DFT results

We ran rev-vdW-DF2 on iodine adatom on Si-terminated Mo3Si(110) bearing 6.7 preadsorbed iodine atoms per square nanometre (in-plane cell area 1.35 nm²) and found that its q_Bader(ads) is -0.34 e, its work function shift upon adsorption is 0.08 eV and its harmonic ν_max of the adsorbate is 86 1/cm.

When CH3O* on C6H6-precovered Mo(110), 1.7 C6H6 nm⁻² (in-plane cell area 1.75 nm²) is calculated with rev-vdW-DF2, the q_Bader(ads) is -0.64 e, the work function shift upon adsorption is -0.14 eV and the harmonic ν_max of the adsorbate is 2991 1/cm.